Simulation summary

Calculations on an O atom (neighbours Ga at 1.84 Å (which has 4 O), Zn at 1.94 Å (4 O), In at 2.08 Å (5 O); 3.29 Å from the defect) at an O vacancy (charge 0; the missing O was bonded to 1 In, 1 Ga and 1 Zn; nearest metals Zn at 1.6 Å, Ga at 1.8 Å, In at 2.5 Å, Zn at 2.6 Å and In at 3.1 Å) in a-InGaZnO₄ at a low density of 5.24 g/cm³ (1 eV smearing, energy calibration from the experimental ZnO peak position) with r2SCAN with half a core hole (remark: not checked against measurements; a learned potential made the glass) yield a σ_peak (O K-edge absorption, 1st of 2 peaks) of 1.44 Mb and an O K-edge absorption cross section at the 2nd of 2 peaks of 0.57 Mb.
Calculations on 2H-MoSe2 (P63/mmc) with As on 1.56% of the Se sites (5.0×10²⁰ cm⁻³) (bulk layered crystal, periodic array of neutral dopants, at the undoped r2SCAN+rVV10 lattice, no spin-orbit coupling) with TASK on r2SCAN+rVV10 geometries (remark: not checked against measurements; the sampled k-points may miss some valleys) yield an E_VBM − EF of 0.218 eV and an E_CBM − EF of 1.395 eV.
With r2SCAN + Boltzmann transport with a constant relaxation time, we obtain for YIr2Si2 in P4/nmm (r2SCAN structure) (remark: this method missed its lab check on Hall coefficients for a constant mean free path; so anisotropic that a polycrystal's value can lie far from the mean) a weak-field ordinary Hall coefficient at 295 K with the magnetic field along the a axis of 5.57 ×10⁻¹⁰ m³/C, a low-field ordinary Hall coefficient RH at 295 K for B ∥ c of -1.17 ×10⁻¹⁰ m³/C and a direction-averaged ordinary low-field Hall coefficient RH at 295 K (negative for electrons) of 3.32 ×10⁻¹⁰ m³/C.
Calculations on the reaction CH3C(CH2)NC* → CH3C(CH2)N* + C* on Ni/Si-terminated NiSi(111) with RPBE//rev-vdW-DF2 (remark: the surface itself rearranges; the barrier may be far too high, as the path may not begin at the reactant's lowest pose) yield an energy barrier for the surface reaction from the adsorbed initial state of 1.17 eV.
With rev-vdW-DF2, we obtain for a 3-atom Ru cluster on bare Ge(100), with buckled dimers (p(2×2)) (lowest form found, including any reaction with the surface) (remark: the same calculation in r2SCAN+rVV10 missed its lab check; an atom lies within the surface; may include a change of the surface itself; it reacts with the surface, and a lower structure may well be missing) a binding energy per atom relative to isolated adatoms (positive = bound) of 1.81 eV.
With B2GP-PLYP-D3(BJ)//ωB97X-D3(BJ), we obtain for gaseous SiOFBr (name: bromofluorooxosilicon) an ionization energy without geometry relaxation of 11.52 eV and an adiabatic ionization potential of 10.94 eV.
With r2SCAN + Boltzmann transport with a constant mean free path, we obtain for β-YAl3 in R-3m (r2SCAN structure) (remark: this method missed its lab check; the mean Hall coefficient's sign depends on the scattering that is assumed; the bands' parts of the mean Hall coefficient nearly cancel, so unequal scattering could change even its sign) a weak-field ordinary Hall coefficient at 295 K with the magnetic field along the a axis of 3.06 ×10⁻¹⁰ m³/C, a low-field ordinary Hall coefficient RH at 295 K for B ∥ c of -5.85 ×10⁻¹⁰ m³/C and a direction-averaged ordinary low-field Hall coefficient RH at 295 K (negative for electrons) of 0.092 ×10⁻¹⁰ m³/C.
Calculations on the reaction RhO(hfac)* → Rh(hfac)* + O* on Rh(211) (hfac: hexafluoroacetylacetonate) with rev-vdW-DF2 (remark: this method missed its lab check; the barrier may be far too high, as the path may not begin at the reactant's lowest pose; no saddle was found on the path) yield a forward barrier on the proposed reaction coordinate, measured from the adsorbed reactant of 0.66 eV.